Calculated properties

Q: What does MACE-MPA-0 (machine-learned potential) give for Pd3Si (Pm-3m)?
A: The longitudinal wave speed c_L in a polycrystal is 5.338 km s⁻¹, the aggregate shear-wave velocity V_S is 2.708 km s⁻¹ and the θ_D^el is 370.1 K.

Task: estimate the DFT (PBEsol) result for Ti2VMo2 (R-3m).
Answer: stiffness matrix element C33 276.4 GPa, stiffness matrix element C44 62.58 GPa, direction-averaged Drude plasma frequency 4.759 eV, bare in-plane plasma frequency ω_p,ab 4.685 eV, ω_p ∥ c 4.904 eV and direction-averaged ρλ 7.089 10⁻¹⁶ Ω m²

Q: What does HSE06 hybrid DFT give for ReRh2 (Cmcm, orthorhombic) (ε_biax = -1% in the (010) plane)?
A: The volume is 13.5 A^3/atom.

Q: What does DD-RSH-CAM give for Hf2TiGeC4 (P3m1) (on the lattice of Hf2TiSiC4)?
A: The calculated lowest direct bandgap is 1.798 eV.

Q: What does HSE06 hybrid DFT give for HfAu2 (I4/mmm, tetragonal) (cell parameters taken from TiAu2)?
A: The lowest ω_opt(Γ) (< 0 if imaginary) is 123.7 cm^-1.

Q: What does HSE06 hybrid DFT give for HfOSe (P4/nmm)?
A: The calculated VBM–CBM gap is 1.65 eV.

Task: estimate the DFT-LDA result for CdPSeS2 (C2/m, monoclinic).
Answer: volume 22.3 A^3/atom

Q: What does HSE06 hybrid DFT give for V4Si3GeS4 (I-42m, tetragonal)?
A: The calculated VBM–CBM gap is 0.00 eV.

Q: What does PET-OMat-S (machine-learned potential) give for Mg3HgTe4 (P-43m, cubic) (at p = 6 GPa) (remark: without LO-TO splitting)?
A: The ω_max(Γ) is 303 cm^-1.

Q: What does DFT (PBEsol) give for SrCaAlGa (F-43m, cubic)?
A: The stiffness matrix element C44 is 38.88 GPa, the direction-averaged Drude plasma frequency is 4.803 eV, the direction-averaged ρλ is 14.84 10⁻¹⁶ Ω m², the Hill-averaged Poisson ratio is 0.234, the longitudinal wave speed c_L in a polycrystal is 4.386 km s⁻¹ and the aggregate shear-wave velocity V_S is 2.586 km s⁻¹.

Task: estimate the r²SCAN+D3(BJ)-ATM result for Ba2Sn3O8 (C2/m, monoclinic) (ε_biax = -1.5% in the (001) plane).
Answer: volume 15.9 A^3/atom

Task: estimate the r2SCAN meta-GGA result for PbGeSi6 (R3m, rhombohedral).
Answer: volume 22.4 A^3/atom